Calculated properties

Formula, Case, Functional, Remark, Al 2p3/2 core-level shift with respect to the substrate line [eV], "Al 2p3/2 CLS in the initial-state approximation, relative to the substrate peak [eV]", Final-state component of the Al 2p3/2 CLS (referenced to the substrate line) [eV]
a-Al2O3 with F coverage of 7.2 nm⁻², "surface Al atom (bonded to F and 3 O, and to Cl of the adsorbate; 3.5 Å below the adsorbate-free surface's top heavy atom) beside intact adsorbed TaCl5, adsorption density 0.90 nm⁻²", r2SCAN ΔSCF on r2SCAN+rVV10 geometries, "its lab check passed, but had no case like this; one small patch, and a learned potential made the glass; the surface is metastable, as it has a lower form; a bond of the surface opens", 0.27, 0.42, -0.15